Task: estimate the PBE0 result for SrCa2F6 [I4/mmm] (+2% biaxial strain in the (001) plane).
Answer: computed energy gap 9.4 eV

Task: estimate the DFT-PBEsol result for rhombohedral ordered MgSn0.5Ge0.5O3 [R3].
Answer: computed energy gap 2.3 eV

Task: estimate the DFT (LDA) result for AgAlTe2 [I-42d] (+1.5% biaxial strain in the (001) plane).
Answer: computed energy gap 0.8 eV
In experiments on unstrained AgAlTe2 (chalcopyrite, I-42d), the band gap is 2.27 eV (300 K).

Q: What does SCAN give for a sheet of PtTe2?
A: The computed energy gap is 0.8 eV.